DFT results

We ran r2SCAN meta-GGA on nickeline (AsNi) (remark: doubtful) and found that its avg. Fermi velocity vF is 5.925 10⁵ m/s.
We ran r2SCAN meta-GGA on NiAs-type PV (remark: doubtful) and found that its avg. Fermi velocity vF is 2.420 10⁵ m/s.
We ran AM05 on TaMo (Pm-3m) (on the lattice of WMo) (remark: doubtful) and found that its avg. Fermi velocity vF is 8.933 10⁵ m/s.
When B11 AgTi (P4/nmm) is calculated with PBE+rVV10L (remark: doubtful), the avg. Fermi velocity vF is 2.609 10⁵ m/s.